DFT results

Sc6AgIn5 (space group P2/m) by DFT-r2SCAN → ΔHf -0.5 eV/atom
monoclinic Ca3CuAg3 (space group C2/m) by DFT-r2SCAN → ΔHf -0.2 eV/atom
monoclinic Ba2SrPuO6 (space group P21/c) by r2SCAN+U → ΔHf -3.1 eV/atom [expt.: Ba2SrPuO6 (phase not stated): formation enthalpy = -3023.3 kJ/mol (single crystal, 298.15 K)]
monoclinic Ta2TeO8 (space group C2/m) by DFT-r2SCAN → ΔHf -2.2 eV/atom